DFT results

With r2SCAN+U, we obtain for SmCrTeO6 (#163) (temperature: 300 K) an a-axis lattice thermal conductivity of a single 100 nm grain of 6.7 W/m·K, a lattice thermal conductivity along the b axis within a single 100 nm grain of 6.7 W/m·K and a c-axis lattice thermal conductivity of a single 100 nm grain of 5.3 W/m·K. Calculations on Ag2InBSe4 (I-4) with r2SCAN meta-GGA yield an Ag c-axis RMS displacement at 298 K of 0.179 Å, an rms displacement of Ag perpendicular to c at 298 K of 0.190 Å, an In c-axis RMS displacement at 298 K of 0.122 Å, an rms displacement of In perpendicular to c at 298 K of 0.124 Å, a B c-axis RMS displacement at 298 K of 0.111 Å and an rms displacement of B perpendicular to c at 298 K of 0.109 Å. Calculations on AsSe2 (#5) with r2SCAN+rVV10 and r2SCAN yield a stiffness coefficient c44 of 4.7 GPa, a stiffness coefficient c55 of 5.1 GPa, a stiffness coefficient c66 of 18.4 GPa, a stiffness coefficient c15 of 2.1 GPa, a stiffness coefficient c25 of -0.9 GPa and a stiffness coefficient c35 of -1.3 GPa. Calculations on holes in MgHfPd2Bi2 (#122) with r2SCAN+SOC (remark: The undoped crystal's own electrons and holes change the coefficient by 10 μV/K or more up to 10¹⁹ per cm³ at 300 K, up to 10²⁰ at 600 K and up to 10²⁰ at 900 K, and the second set's often at heavier doping and lower temperature too. Those values hang on the overlap, and on giving electrons and holes the same relaxation time. HSE06 gives these bands no gap) yield a maximum power factor per unit relaxation time (PF/τ) at room temperature of 4.6 ×10¹⁰ W/(m K² s), a maximum power factor per unit relaxation time (PF/τ) at 600 K of 16 ×10¹⁰ W/(m K² s) and a maximum power factor per unit relaxation time (PF/τ) at 900 K of 34 ×10¹⁰ W/(m K² s). With r2SCAN+rVV10 and r2SCAN, we obtain for NaTbSe2 (#166) a Fröhlich coupling constant α for electrons of 1.73, a polaronic binding energy of a conduction electron of 47 meV, an electron polaron mass of 0.69 m_0, a hole Fröhlich parameter αh of 1.94, a hole-polaron binding energy Eb of 53 meV and a polaronic hole mass of 1.1 m_0. With HSE06+SOC, we obtain for anti-Ruddlesden-Popper Ca4Sb2O (#139) a Seebeck coefficient at zero doping and T = 900 K of -150 μV K⁻¹. Calculations on BaSn3S6 (#11) with r2SCAN+rVV10 yield an rms displacement of Ba along the a axis at 298 K of 0.112 Å, a root mean square displacement (RMSD) of Ba along the crystallographic b axis at 298 K of 0.089 Å, a Ba c-axis RMS displacement at 298 K of 0.113 Å, an rms displacement of Sn along the a axis at 298 K of 0.118 Å, a root mean square displacement (RMSD) of Sn along the crystallographic b axis at 298 K of 0.108 Å and a Sn c-axis RMS displacement at 298 K of 0.116 Å. Calculations on MnGa2TeO8 (#65) with r2SCAN+U and HSE06 yield an electronic part of the relative permittivity (εel) of 4.82, an ε_ion of 10.3, a n of 2.20, a refractive index anisotropy (Δn) of 0.334, an electronic zero-frequency reflectivity R(0) of 0.140 and an electronic polarizability αe of 16.4 Å³ per formula unit. Calculations on ErCrTeO6 (#163) (temperature: 600 K) with r2SCAN+U yield a lattice contribution to the thermal conductivity of 6.0 W/m·K, a lattice thermal conductivity κl in the absence of isotopic disorder of 6.0 W/m·K, a polycrystalline lattice thermal conductivity (100 nm grain size) of 4.4 W/m·K, a lattice thermal diffusivity of 1.9 mm²/s, an isochoric volumetric heat capacity of 3.14 MJ/(m³ K) and a Cv-weighted anharmonic phonon linewidth as % of frequency of 1.7. Calculations on Sr4GeP4 (#218) with r2SCAN+rVV10 and r2SCAN yield a ⟨ħω_LO⟩ of 33 meV. Calculations on electrons in ordered Sr0.5Ca0.5SnTe2 (#10) with HSE06+SOC yield a maximum PF/τ at room temperature with a Seebeck coefficient of at least 100 μV/K in magnitude of 3.3 ×10¹⁰ W/(m K² s) and a maximum PF/τ at 600 K with a Seebeck coefficient of at least 100 μV/K in magnitude of 27 ×10¹⁰ W/(m K² s). With r2SCAN meta-GGA, we obtain for W2O3(PO4)2 (Pnma) (at 300 K) a phonon frequency at which cumulative κ_lat reaches 50% of the total of 59 1/cm and a phonon frequency at which cumulative κ_lat reaches 90% of the total of 244 1/cm.